First-principles data

Mn4FePtNi4 in P4mm | HISS | magnetic moment: 2.34 μ_B/atom
Mg2Sc6O in Fm-3m, -1.2% biaxial strain in the (001) plane | MACE-MPA-0 (machine-learned potential) | volume: 21.0 Å³ per atom
In₆S₇ (hexaindium heptasulfide) in No. 11, -1.6% uniaxial strain along [010] | DFT-PBEsol | total energy per atom referenced to zero strain: 1.407 meV atom⁻¹ | σ_uniaxial (tensile > 0): -1.232 GPa
RhCo₂ in No. 227 | DFT-HSE06 | calculated band-gap energy: 0.00 eV
PbMg₇S₆Se₂ in No. 156 | DFT-r2SCAN (remark: doubtful) | hole effective mass m_h* harmonically averaged over directions: 7.067 m₀
Fr₂PtH₄ in No. 139 | DFT-PBEsol | electron effective mass: 0.51 m₀
Sc₃Rh₂Pt in No. 123, -2% biaxial strain in the (001) plane | DFT-HSE06 (remark: doubtful: the k-mesh, or the interpolation on it, may be too coarse) | volume: 16.5 Å³ per atom
CrPd₂ in No. 69 | rSCAN | magnetic moment: 0.00 μ_B/atom
sulvanite-type copper tantalum sulfide in No. 215 | DFT-PBEsol | hole effective mass m_h* harmonically averaged over directions: 0.763 m₀
Ni₅Cu₃ in No. 166 | DFT (LDA) (remark: doubtful) | spin polarization near E_F: -40.56 %
MgAu5Hg2 in I4/mmm | DFT-r2SCAN | ΔH_f: -0.15 eV per atom
Ga₃PAs₂ in No. 119 | DFT-PBEsol | softest optical mode frequency at q = 0 (negative if unstable): 71.94 cm⁻¹